Computed values

At the DFT (PBEsol) level, Mg₄CoPd₂Ag (space group No. 166) (remark: not the ground state) shows a net magnetization of 0.09 μB per atom.
At the HSE06 hybrid DFT level, ZnMnSi (space group No. 129) (remark: not the ground state; doubtful: the cell isn't fully relaxed) shows a net magnetization of 1.25 μB per atom.
According to DFT-LDA, MoMnAs (space group No. 129) (remark: not the ground state) has a net magnetization of 0.79 μB per atom.
At the r2SCAN meta-GGA level, Ni7CuN2 (space group P4/mmm) shows a net magnetization of 0.31 μB per atom.
At the vdW-DF-cx level, vanadium(IV) oxide(R) (+2.4% axial strain along [110] at fixed cross-section) shows a net magnetization of 0.33 μB per atom.
According to AM05, FePt₂Pd₆ (space group No. 12) has a net magnetization of 0.55 μB per atom.
According to DFT (PBEsol), Mn₂MoN (space group No. 160) (+2% biaxial strain parallel to (112̄0)) has a net magnetization of 0.41 μB per atom.
According to HSE06 hybrid DFT, ordered W₀.₅Mo₀.₅Co₄Al (space group No. 156) has a net magnetization of 1.40 μB per atom.
According to HSE06 hybrid DFT, ScMnGa (space group P4/nmm) has a net magnetization of 1.14 μB per atom.
According to r2SCAN meta-GGA, Mn₂W₇ (space group No. 164) has a net magnetization of 0.46 μB per atom.
At the r2SCAN+rVV10 level, Ta2VS2Se4 (space group P3m1) (remark: doubtful: the cells may be in different spin or electronic states, so their differences needn't come from the stated change) shows a net magnetization of 0.12 μB per atom.
According to r2SCAN meta-GGA, CoNi₂Cu₂ (space group No. 44) has a net magnetization of 0.58 μB per atom.
According to r2SCAN meta-GGA, FeCo₃Si₂ (space group No. 12) (C2/m ordering, 47% unlike pairs) (remark: doubtful) has a net magnetization of 1.17 μB per atom.
At the BEEF-vdW level, PtNi2 (space group P-3m1) shows a net magnetization of 0.54 μB per atom.
At the r2SCAN meta-GGA level, MnCoPt₆Ni₆ (space group No. 8) shows a net magnetization of 0.86 μB per atom.
According to rev-vdW-DF2, Pu₃Pb (space group No. 99) has a net magnetization of 0.00 μB per atom.
At the SOGGA level, SmBi2O4Cl (space group P4/mmm) shows a net magnetization of 0.62 μB per atom.
According to DFT-LDA, FeRh₃Al₂ (space group No. 123) has a net magnetization of 0.66 μB per atom.
At the PBEsol+SOC level, TiCo₄Pt₃ (space group No. 139) (under an applied pressure of 9 GPa) shows a net magnetization of 0.63 μB per atom.
According to vdW-DF-cx, MnFeSn (space group No. 62) (-3.6% biaxial strain parallel to (001)) has a net magnetization of 1.56 μB per atom.
At the mBEEF level, Fe2PtAgNi4 (space group P4/mmm) shows a net magnetization of 1.23 μB per atom.
According to r2SCAN+SOC, L12 Fe₃Pt (uniaxial strain ∥ [110]: +4.5%) has a net magnetization of 2.32 μB per atom. Experiment gives unstrained Fe3Pt (Cu3Au (L1_2) type, ordered, Pm-3m) a saturation moment per atom of 2.2 μB (extrapolated to 0 K, magnetization).
According to WC, TiFePd₂ (space group No. 139) (remark: doubtful) has a net magnetization of 0.59 μB per atom.
At the PBEsol+SOC level, LaNd₂SnO (space group No. 123) (-2% biaxial strain parallel to (001)) (remark: doubtful: the cells may be in different spin or electronic states, so their differences needn't come from the stated change) shows a net magnetization of 1.54 μB per atom.
At the DFT (PBEsol) level, TiCo₅Pt₄ (space group No. 123) shows a net magnetization of 0.87 μB per atom.
According to DFT-LDA, MnTiVTe₄ (space group No. 8) (remark: not the ground state) has a net magnetization of 0.64 μB per atom.
At the DFT (PBEsol) level, holmium polonide (HoPo) (space group No. 139) ((001)-plane biaxial strain: +3%, cell clamped out of plane) shows a net magnetization of 0.00 μB per atom.
According to r2SCAN meta-GGA, CoNi₂Sn (space group No. 123) has a net magnetization of 0.32 μB per atom.
According to DFT (PBEsol), CoPt₅ (space group No. 123) (in the CoAu₅ lattice) has a net magnetization of 0.55 μB per atom.
At the PBEsol+SOC level, CrRh₃ (space group No. 221) shows a net magnetization of 0.28 μB per atom.
At the DFT (PBEsol) level, Ba₆Ni₅O₁₅ (space group No. 155) (-1% biaxial strain parallel to (101̄0)) shows a net magnetization of 0.08 μB per atom.
At the DFT-LDA level, TaRhCoPt (space group No. 47) (uniaxial strain ∥ [001]: -1%) shows a net magnetization of 0.06 μB per atom.